Within PBEsol, gold-site cadmium (CdAu) (next to 4 Al, 1 Au and 5 Mn) in Mn2Au3Al (P4mm, no. 99) (1-in-12 replacement) is found to have a ΔE_sub of 1.09 eV.